formula & case & functional & Wiberg bond order from Sn to the ligand's ring N & Wiberg bond order from Sn to hydroxide & lowest Wiberg bond order from Sn to water & highest Wiberg bond order from Sn to water \\
\hline
[Sn(CH$_{3}$N$_{5}$)(OH)(H$_{2}$O)$_{2}$]+ in water & distorted seesaw, singlet, ligand bound by 1 ring N, protonated at ring N; ligand, in any protonation state: 5-aminotetrazolate & ωB97M-V/SMD//B3LYP-D4 with no outer waters & 0.43 & 0.62 & 0.21 & 0.23 \\